1. tetragonal Ag$_9$In$_2$Ga (P4/mmm): DFT (LDA) mean density of states in a window of roughly ±0.4 eV centred on E$_F$ 0.325 states/eV per atom
2. rhombohedral PdSnSe$_2$ (R$\bar{3}$m), (11$\bar{2}$0) face, t$_{film}$ = 7.9 Å: DFT-PBEsol electron work function 4.54 eV
3. tetragonal Ni$_5$AlSe$_2$ (I4/mmm), 2D sheet, 1-layer slab: r2SCAN+D3(BJ) mean density of states in a window of roughly ±0.2 eV centred on E$_F$ 0.437 states/eV per atom
4. Mg2ZnSn5O8 (Pmm2): rVV10 calculated bandgap energy 1.33 eV
5. KZrF5 (Immm): r2SCAN+D3(BJ)-ATM formation enthalpy -3.77 eV atom⁻¹
6. monoclinic HfZrI$_2$Br$_2$Cl$_2$ (C2): r2SCAN+D3(BJ) (remark: doubtful) mean density of states in a window of roughly ±0.4 eV centred on E$_F$ 0.463 states/eV per atom
7. tetragonal CaLa$_9$Y$_2$ (P4/mmm), neutral La vacancy (VLa) (site 4 of 4), 24 atoms/cell: DFT-PBEsol mean density of states in a window of roughly ±0.4 eV centred on E$_F$ 1.521 states/eV per atom
8. V10Mo (C2/m), (100) surface, 10.6 Å film: r2SCAN+D3(BJ)-ATM mean density of states in a window of roughly ±0.2 eV centred on E$_F$ 1.284 states/eV per atom
9. hexagonal ScTaN$_2$ (P6$_3$/mmc), vanadium replacing Sc, substituted fraction x = 1/8: SevenNet-l3i5 (machine-learned potential) substitutional energy 2.85 eV
10. NaSrBi, (10$\bar{1}$0) slab, around 7 Å in thickness, indices relative to the ordered structure's axes, outermost Sr exchanged for Ba: DFT (LDA) conduction band minimum below the vacuum level 2.71 eV
11. SrSnGeO5 (C2/c), Sb substituting for Sn, 1 in 4: PET-OMat-S (machine-learned potential) substitutional energy 1.35 eV
12. trigonal NbW$_2$ (P$\bar{3}$m1), neutral W vacancy (VW) (next to 3 Nb and 5 W), 36 atoms/cell: DFT (r2SCAN) mean radial displacement of the defect's first coordination shell (positive outward) -0.041 angstrom, largest host-atom relaxation distance 0.100 angstrom
13. trigonal NaLiCuF$_6$ (P312), (11$\bar{2}$0) face, t$_{film}$ = 5.0 Å: DFT-PBEsol maximum site-projected spin moment 0.512 μ_B
14. monoclinic MnPdPt$_4$ (C2/m): hybrid DFT (HSE06) (remark: not the ground state) mean density of states in a window of roughly ±0.4 eV centred on E$_F$ 0.629 states/eV per atom, spin polarization near E$_F$ -27.56 %, maximum site-projected spin moment 4.400 μ_B
15. trigonal K$_2$BaMgP$_2$O$_8$ (P$\bar{3}$m1), Bi replacing P (BiP), substituted fraction x = 1/6: SevenNet-0+D3(BJ) (machine-learned potential) substitutional energy 8.47 eV
16. TaOsSb, (110) slab, around 13 Å in thickness, indices relative to the ordered structure's axes, outermost Sb exchanged for P: HISS+SOC electron work function 4.25 eV